1. Na4H4TeS3 (Cm): DD-PBE0 calculated bandgap 2.18 eV